Calculated properties

NbSb3(PO4)6 (space group R3) was studied in r2SCAN, where its shortest P–O distance equals 1.49 Å, its shortest Nb–O distance equals 1.95 Å and its shortest Sb–O distance equals 1.96 Å.

KAgPaSe4 (space group P21/m) was studied in r2SCAN+rVV10, where its shortest Ag–Se distance equals 2.49 Å, its shortest Pa–Se distance equals 2.72 Å and its shortest K–Se distance equals 3.24 Å.

tetragonal Ba2Pd3Ga4Sn intermetallic (space group P-4m2, tetragonal) was studied in r2SCAN, where its shortest Pd–Ga distance equals 2.59 Å, its shortest Ga–Sn distance equals 2.75 Å and its shortest Ba–Ga distance equals 3.42 Å.

Within r2SCAN, orthorhombic Ag4ZnGa intermetallic (space group Pnma, orthorhombic) is found to have a shortest Ag–Ga distance of 2.64 Å and a shortest Ag–Zn distance of 2.67 Å.

trigonal Ba2SrSb2 (barium strontium antimonide) (space group P-3m1, trigonal) was studied in r2SCAN+rVV10, where its shortest Ba–Sb distance equals 3.41 Å and its shortest Sr–Sb distance equals 3.65 Å.

monoclinic ordered Ba3AuI1.5Br0.5 (space group C2/m, monoclinic) was studied in r2SCAN+rVV10, where its shortest Ba–Au distance equals 3.23 Å, its shortest Ba–Br distance equals 3.37 Å and its shortest Ba–I distance equals 3.57 Å.

monoclinic Tl2TiBr6 (thallium titanium bromide) (space group P21/c, monoclinic) was studied in r2SCAN+rVV10, where its shortest Ti–Br distance equals 2.51 Å and its shortest Tl–Br distance equals 3.33 Å.

SrAg9Sn2 (space group R-3m) was studied in r2SCAN, where its nearest-neighbour spacing d(Ag–Ag) equals 2.76 Å, its shortest Ag–Sn distance equals 3.22 Å and its shortest Sr–Ag distance equals 3.25 Å.